First-principles data

Calculations on V3Ca3Sr2O13 (P-3, trigonal) with r²SCAN+U yield a bulk modulus K of 80 GPa.